Calculated properties

monoclinic Mo2S3Se5V2 (space group Pm), Bi_V center (site 2 of 2), 1 in 4
functional: r2SCAN+D3(BJ)-ATM
remark: doubtful
total spin magnetic moment of the cell: 2.35 μ_B